1. ZnHg2SSe2 (Cmc21, No. 36): PET-OMat-S (machine-learned potential) cell volume per atom 27 Å³/atom
2. YRu (Pm-3m, No. 221): GGA-PBEsol cell volume per atom 19 Å³/atom
3. Sr4CoAu (P4/mmm): HSE (remark: doubtful) cell volume per atom 40 Å³/atom
4. LiAgGa2Se4 (I-42m): PET-OMAD-S+D3(BJ) (machine-learned potential) cell volume per atom 23 Å³/atom
5. TaMoB2 (Amm2, No. 38): HSE cell volume per atom 11 Å³/atom
6. YLuV2Se8 (I-4, No. 82), +1.5% biaxial strain in the (001) plane: BLYP cell volume per atom 27 Å³/atom
7. Lu3Ni2Au (P4/mmm): MACE-MPA-0 (machine-learned potential) cell volume per atom 19 Å³/atom
8. Ba4In3Ga3Si2 (Imm2, No. 44): HSE cell volume per atom 31 Å³/atom
9. ordered In0.5Ga0.5P (Pmc21, No. 26): DFT-LDA cell volume per atom 22 Å³/atom
10. MoSeTe (P-3m1, No. 164): DFT-LDA cell volume per atom 22 Å³/atom
11. WRuNi2 (P4/mmm): DFT-LDA cell volume per atom 12 Å³/atom
12. Ag5Pd (R32): HSE03 cell volume per atom 17 Å³/atom